Simulation summary

Calculations on trigonal PtSnWS₆ [P3m1] with PBE yield a density of electronic states g(E) within roughly 0.2 eV on either side of the Fermi level of 0.160 states/eV per atom.
With PBE, we obtain for tetragonal PdO₂ [I4₁/amd] (-0.5% uniaxial strain along [001]) a density of electronic states g(E) within roughly 0.2 eV on either side of the Fermi level of 0.567 states/eV per atom, a strain-induced change in total energy of 0.271 meV/atom and a uniaxial stress (tension positive) of -0.984 GPa.
Calculations on trigonal FeCo₄Ni [P3m1] (+0.5% biaxial strain in the (0001) plane) with PBEsol yield a density of electronic states g(E) within roughly 0.2 eV on either side of the Fermi level of 0.919 states/eV per atom, a DOS spin polarization near E_F of -55.01 %, a maximum spin magnetic moment on a single atom of 2.294 μB, a strain-induced change in total energy of 0.602 meV/atom and a mean biaxial stress (tension positive) of 2.393 GPa.
Calculations on TiNbCSi [R3m] with rSCAN yield a density of electronic states g(E) within roughly 0.2 eV on either side of the Fermi level of 0.585 states/eV per atom and a Fermi-surface average of v_F of 4.295 10⁵ m/s.
Calculations on trigonal NiCuAl₃ [P3m1] (+2.4% shear strain between [1-100] and [0001]) with PBE yield a density of electronic states g(E) within roughly 0.2 eV on either side of the Fermi level of 0.202 states/eV per atom, a strain-induced change in total energy of 2.055 meV/atom and a shearing stress (τ) of 1.953 GPa.
Calculations on orthorhombic In₃AlN₂Sb₂ [Cmm2] (at 2 GPa) with r²SCAN yield a density of electronic states g(E) within roughly 0.2 eV on either side of the Fermi level of 0.240 states/eV per atom.
Calculations on tetragonal RhNiAl₂ [P4/mmm] (at 1.5 GPa) with RPBE yield a density of electronic states g(E) within roughly 0.2 eV on either side of the Fermi level of 0.434 states/eV per atom and a Fermi-surface average of v_F of 4.662 10⁵ m/s.
With PW91, we obtain for orthorhombic CoAs [Pnma] (-3% biaxial strain in the (001) plane) a density of electronic states g(E) within roughly 0.2 eV on either side of the Fermi level of 0.580 states/eV per atom, a DOS spin polarization near E_F of 21.05 % and a maximum spin magnetic moment on a single atom of 0.302 μB.
With PBE, we obtain for cubic GaSn₃ [Fm3̄m] (on the lattice of GaPb3) (remark: doubtful) a density of electronic states g(E) within roughly 0.2 eV on either side of the Fermi level of 0.717 states/eV per atom and a Fermi-surface average of v_F of 8.597 10⁵ m/s.
Calculations on PdAu [Pm-3m] with PBEsol yield a density of electronic states g(E) within roughly 0.2 eV on either side of the Fermi level of 0.667 states/eV per atom.
Calculations on trigonal WTaS₃Se [P3m1] with rVV10 yield a density of electronic states g(E) within roughly 0.2 eV on either side of the Fermi level of 0.434 states/eV per atom.
With PBE, we obtain for δ1-MoN (-2% biaxial strain in the (10-10) plane) a density of electronic states g(E) within roughly 0.2 eV on either side of the Fermi level of 0.537 states/eV per atom, a Fermi-surface average of v_F of 6.264 10⁵ m/s, a strain-induced change in total energy of 20.09 meV/atom and a mean biaxial stress (tension positive) of -16.08 GPa.
With PBE, we obtain for a free-standing 2D crystal of WVS₄ (on the lattice of WMoS4) a density of electronic states g(E) within roughly 0.2 eV on either side of the Fermi level of 0.498 states/eV per atom.
Calculations on tetragonal La₂Ti₃AuSi₄ [P4̄m2] (on the lattice of La2Mn3AuSi4) with r²SCAN yield a density of electronic states g(E) within roughly 0.2 eV on either side of the Fermi level of 0.802 states/eV per atom.
Calculations on hexagonal HfTaNi₆ [P6̄m2] (+2% biaxial strain in the (11-20) plane, other dimensions held) with PW91 yield a density of electronic states g(E) within roughly 0.2 eV on either side of the Fermi level of 0.469 states/eV per atom.
Calculations on hexagonal CoP [P6₃/mmc] with r²SCAN yield a density of electronic states g(E) within roughly 0.2 eV on either side of the Fermi level of 0.509 states/eV per atom, a Fermi-surface average of v_F of 5.378 10⁵ m/s and an energy per atom referenced to the Pnma structure of 82.58 meV/atom.
Calculations on hexagonal SrGa₂ [P6/mmm] with optB88-vdW yield a density of electronic states g(E) within roughly 0.2 eV on either side of the Fermi level of 0.462 states/eV per atom and a Fermi-surface average of v_F of 5.406 10⁵ m/s.
With LDA+SOC, we obtain for WC-type VN [P6̄m2] (remark: doubtful) a density of electronic states g(E) within roughly 0.2 eV on either side of the Fermi level of 0.166 states/eV per atom.
With PBE, we obtain for orthorhombic SnSi₂C₃ [Imm2] (on the lattice of GeSi2C3) a density of electronic states g(E) within roughly 0.2 eV on either side of the Fermi level of 0.267 states/eV per atom.
With revTPSS, we obtain for tetragonal BaPbO₂S [P4/mmm] (at 4.5 GPa) (remark: doubtful) a density of electronic states g(E) within roughly 0.2 eV on either side of the Fermi level of 0.212 states/eV per atom.
With AM05, we obtain for hexagonal InBC [P6̄m2] (remark: doubtful) a density of electronic states g(E) within roughly 0.2 eV on either side of the Fermi level of 0.272 states/eV per atom.
Calculations on A15 Ti₃Au with r²SCAN (remark: doubtful: the average over energy may be far from the value at the Fermi level itself, and can even change the other way) yield a density of electronic states g(E) within roughly 0.2 eV on either side of the Fermi level of 0.899 states/eV per atom.
Calculations on orthorhombic CdGa₂Sb₂ [Cmmm] (on the lattice of CdGa2Bi2) with PBE+D3(BJ) yield a density of electronic states g(E) within roughly 0.2 eV on either side of the Fermi level of 0.515 states/eV per atom.
Calculations on TaCd3 [Pm-3m] (-1% biaxial strain in the (001) plane) with PBEsol yield a density of electronic states g(E) within roughly 0.2 eV on either side of the Fermi level of 0.348 states/eV per atom, a Fermi-surface average of v_F of 5.492 10⁵ m/s, a strain-induced change in total energy of 2.290 meV/atom and a mean biaxial stress (tension positive) of -1.876 GPa.